At the r2SCAN meta-GGA level, Cr substituting for Hf in AlB2-type HfB2 (P6/mmm) (25% Cr) shows a lattice parameter a of 3.087 angstrom, a c lattice constant of 3.399 angstrom, a ⟨d⟩ from the doped site to its 12 NNs of 2.453 angstrom and a relative change in volume per atom of -5.144 %.